Computed values

rev-vdW-DF2 on r2SCAN+rVV10 geometries gives the reaction Si-O + HCl → Si-Cl + H-O of one molecule with one Si-O bond in amorphous SiO2 (at one 1.62 Å bond picked as typical, with the attacked Si bonded to 4 O, and the leaving O to 2 Si at an angle of 140° to the bond) (remark: barely checked against measurements; a learned potential made the glass; probably about 0.2 eV too low, to judge by coupled cluster on molecules; the attacked bond doesn't fully break) a TS energy (relative to the isolated molecule and bare glass) of 1.51 eV and an E_act with respect to the molecule's most favorable state next to the bond of 1.94 eV.